Calculated properties

crystal	space group	system	method	remark	result
Pb2O3	P21/c, monoclinic	(0 0 1) slab, 3.6 Å thick layer	PBEsol	-	surface energy γ 0.64 J/m^2
CrLiSe2	-	slab model of the (11-20) surface, parent-cubic {110} orientation, thickness of about 7 Å, with replacement of the outermost lithium by sodium	WC	-	vacuum work function 3.96 eV
TiGeO4	Pmmm	N substituting for O (next to 3 Ge), 6.25% N	HSE06	-	computed largest Eg near the Fermi energy 3.016 eV; computed E_LUMO − E_HOMO 3.016 eV; total magnetic moment per cell 1 Bohr magnetons; largest atomic spin magnetic moment 0.750 Bohr magnetons
VRb2Se5	C2, monoclinic	-	PBEsol	not the ground state	magnetic moment 0.09 μB per atom
MnCuIn2S4	I-42m, tetragonal	neutral vacancy on the indium sublattice (V_{In}), pure-element reservoirs, 32-atom supercell	PBEsol	-	formation enthalpy -0.46 eV
TaVWSi6	Fmm2	(100) surface, 9.1 Å film	HSE06	-	computed bandgap energy 0.00 eV
SnCd2GeP3As	P1, triclinic	-	PET-OMat-S+D3(BJ) (machine-learned potential)	-	vt (polycrystal) 2.467 km/s; θD from the mean sound velocity 282.6 K
Ba2Ca2SbBiS	I4mm, tetragonal	-	PBEsol	-	computed bandgap energy 0.44 eV
Pt2S2SeTe	P2/m, monoclinic	neutral platinum-on-tellurium antisite defect (Pt_{Te}), pure-element reservoirs, 24-atom supercell	rVV10	-	formation enthalpy 0.69 eV
Ga3AlP2Sb2	P3m1	-	LDA	-	density of electronic states g(E) within roughly 0.4 eV on either side of the Fermi level 0.077 states/eV per atom
Y2PtZn3	Pmm2	-	r2SCAN	-	density of electronic states g(E) within roughly 0.4 eV on either side of the Fermi level 0.588 states/eV per atom
Ga3AlSeTe5	Cm	-	HISS	-	computed bandgap energy 1.53 eV